First-principles data

crystal	space group	functional	largest lasting magnetic moment of any d shell in the paramagnetic regime [μB]	maximum equal-time d-shell moment [μB]	quasiparticle mass renormalization
HfTi2Te6	P-31m	PBEsol+DMFT	0.124	1.532	1.127